DFT results

Zr<sub>3</sub>InN<sub>2</sub> (P6<sub>3</sub>/mmc, no. 194), substitutional B impurity at the N site, site fraction 1/12 / DFT-PBEsol / DOS near E<sub>F</sub> (about ±0.4 eV) 0.446 states/eV per atom
Sc<sub>2</sub>SbTe (R-3m, no. 166), substitutional Mo impurity at the Sc site, site fraction 1/14 / mBEEF / DOS near E<sub>F</sub> (about ±0.4 eV) 0.511 states/eV per atom
YPd<sub>5</sub>Si (P4/mmm, no. 123), substitutional Cu impurity at the Pd site (12-fold site), site fraction 1/20 / DFT-r2SCAN / DOS near E<sub>F</sub> (about ±0.4 eV) 0.182 states/eV per atom
TaWMo2 (P4/mmm), neutral Mo vacancy, 32-atom cell / r²SCAN+SOC / DOS near E<sub>F</sub> (about ±0.4 eV) 0.557 states/eV per atom
Nb3ReSe8, Bi replacing Nb (site 3 of 3) in a sheet, 1 in 9 / TM / DOS near E<sub>F</sub> (about ±0.4 eV) 0.334 states/eV per atom / spin polarization ratio near the Fermi energy -7.33 % / total spin magnetic moment of the cell 1.615 Bohr magnetons / maximum local spin moment 0.288 Bohr magnetons
Hf<sub>3</sub>N (P6<sub>3</sub>22, no. 182) / LDA+SOC (remark: doubtful: the average over energy may be far from the value at the Fermi level itself, and can even change the other way) / DOS near E<sub>F</sub> (about ±0.4 eV) 0.577 states/eV per atom
Sr<sub>2</sub>CaPt<sub>4</sub>Ga<sub>3</sub> (P-4m2, no. 115), neutral Sr monovacancy, 30 atoms per supercell / DFT-HSE06 / DOS near E<sub>F</sub> (about ±0.4 eV) 0.387 states/eV per atom
Ca2IrCuN (P4/mmm), Sn substituting for Ir, 1 in 6 / optB88-vdW / DOS near E<sub>F</sub> (about ±0.4 eV) 0.348 states/eV per atom
Zr<sub>2</sub>InAl (P4/mmm, no. 123), neutral Al monovacancy, 32 atoms per supercell / DFT-r2SCAN (remark: doubtful: the average over energy may be far from the value at the Fermi level itself, and can even change the other way) / DOS near E<sub>F</sub> (about ±0.4 eV) 0.678 states/eV per atom
Ru<sub>2</sub>Sn<sub>3</sub>Pb (Fmm2, no. 42) / OFR2 / DOS near E<sub>F</sub> (about ±0.4 eV) 0.700 states/eV per atom / energy of mixing ΔE<sub>mix</sub> (reference states: RuSn<sub>2</sub> and RuPb<sub>2</sub>, both in space group I4/mcm) 13.25 meV/atom
LiMgCu<sub>12</sub>Al<sub>2</sub> (Imm2, no. 44) / N12 / DOS near E<sub>F</sub> (about ±0.4 eV) 0.264 states/eV per atom
YRh3B2 (P6/mmm), Ga substituting for B, 1 in 12 / HSE12s (remark: doubtful: this method may have relaxed the cell to another structure than the given one) / DOS near E<sub>F</sub> (about ±0.4 eV) 0.263 states/eV per atom
Sn<sub>3</sub>SiGe<sub>4</sub> (Cm, no. 8) / DFT-PBEsol / DOS near E<sub>F</sub> (about ±0.4 eV) 0.124 states/eV per atom
AuAg<sub>3</sub> (C2/m, no. 12), neutral Ag monovacancy (next to 8 Ag and 4 Au), 36 atoms per supercell / DFT-r2SCAN / DOS near E<sub>F</sub> (about ±0.4 eV) 0.259 states/eV per atom
Hf<sub>3</sub>TaMn<sub>4</sub> (P4/mmm, no. 123), substitutional Bi impurity at the Ta site, site fraction 1/4 / DFT-r2SCAN (remark: doubtful: two programs disagree under PBEsol) / DOS near E<sub>F</sub> (about ±0.4 eV) 0.805 states/eV per atom / total spin magnetic moment of the cell 10.47 Bohr magnetons
HfV<sub>2</sub>P (Cmcm, no. 63), neutral B interstitial defect, 24 atoms per supercell / r²SCAN+SOC / DOS near E<sub>F</sub> (about ±0.4 eV) 0.499 states/eV per atom
TiAuIn<sub>2</sub> (P4/mmm, no. 123), substitutional Ag impurity at the In site, site fraction 1/16 / r²SCAN+SOC / DOS near E<sub>F</sub> (about ±0.4 eV) 0.560 states/eV per atom
Pd<sub>7</sub>Au (Fm-3m, no. 225), substitutional Cu impurity at the Pd site (next to 2 Au and 10 Pd), site fraction 1/28 / DFT-HSE06 / DOS near E<sub>F</sub> (about ±0.4 eV) 1.047 states/eV per atom
Ti<sub>3</sub>CAsN (P-3m1, no. 164), neutral antisite N on the As sublattice, 48 atoms per supercell / HISS / DOS near E<sub>F</sub> (about ±0.4 eV) 0.270 states/eV per atom
MnCoGe (P6<sub>3</sub>/mmc, no. 194), substitutional Bi impurity at the Co site, site fraction 1/12 / DFT-PBEsol / DOS near E<sub>F</sub> (about ±0.4 eV) 0.660 states/eV per atom / spin polarization ratio near the Fermi energy 0.60 % / maximum local spin moment 2.844 Bohr magnetons
TaRhCu<sub>4</sub> (F-43m, no. 216) / DFT-PBEsol / DOS near E<sub>F</sub> (about ±0.4 eV) 0.417 states/eV per atom
gamma-Nb4N3 (I4/mmm), Ce substituting for Nb (4-fold site), 25% Ce / DFT-PBEsol / DOS near E<sub>F</sub> (about ±0.4 eV) 0.828 states/eV per atom
PtSeTe (P-3m1), neutral Te-on-Pt antisite (next to 3 Se and 3 Te), 36-atom cell / HSE06+D3(BJ) / DOS near E<sub>F</sub> (about ±0.4 eV) 0.260 states/eV per atom
VSnS3Te (P3m1), neutral Sn vacancy, 24-atom cell / r²SCAN+D3(BJ) (remark: doubtful) / DOS near E<sub>F</sub> (about ±0.4 eV) 0.495 states/eV per atom / spin polarization ratio near the Fermi energy 69.99 % / total spin magnetic moment of the cell 0.959 Bohr magnetons
Pt<sub>2</sub>AuZn (P4/mmm, no. 123) / r²SCAN+SOC / DOS near E<sub>F</sub> (about ±0.4 eV) 0.411 states/eV per atom
Y<sub>3</sub>Si<sub>2</sub> (P4/mbm, no. 127), neutral Y monovacancy (6-fold site), 30 atoms per supercell / mBEEF / DOS near E<sub>F</sub> (about ±0.4 eV) 0.600 states/eV per atom
Ag<sub>2</sub>Sb<sub>2</sub>SeS<sub>5</sub> (Cm, no. 8) / AM05 / DOS near E<sub>F</sub> (about ±0.4 eV) 0.421 states/eV per atom / energy of mixing ΔE<sub>mix</sub> (reference states: AgSbSe<sub>3</sub> and AgSbS<sub>3</sub>, both in space group C2/m) 11.56 meV/atom
Y3CuO (Cmcm) / DFT-PBEsol / DOS near E<sub>F</sub> (about ±0.4 eV) 0.775 states/eV per atom / polycrystalline shear modulus in the Voigt-Reuss-Hill approximation 42.37 GPa / E<sub>VRH</sub> 109.0 GPa / polycrystalline Poisson's ratio ν (Hill average) 0.287 / v<sub>L</sub> (polycrystal) 4.918 km/s / polycrystalline transverse sound velocity 2.689 km/s
hexagonal Cr<sub>2</sub>N, substitutional Fe impurity at the Cr site, Fe doping level: 16.7% / MVS (remark: doubtful) / DOS near E<sub>F</sub> (about ±0.4 eV) 0.786 states/eV per atom / spin polarization ratio near the Fermi energy -33.06 % / total spin magnetic moment of the cell 0.839 Bohr magnetons / maximum local spin moment 2.753 Bohr magnetons
Ti<sub>2</sub>InN MAX phase, substitutional Na impurity at the In site, site fraction 1/8 / MS1 / DOS near E<sub>F</sub> (about ±0.4 eV) 0.518 states/eV per atom
Y<sub>3</sub>IrPdAgIn<sub>3</sub> (P3, no. 143), neutral In monovacancy, 27 atoms per supercell / HISS / DOS near E<sub>F</sub> (about ±0.4 eV) 0.415 states/eV per atom
W<sub>2</sub>Si (I4/mcm, no. 140), neutral W monovacancy, 24 atoms per supercell / MS-PBEl / DOS near E<sub>F</sub> (about ±0.4 eV) 0.562 states/eV per atom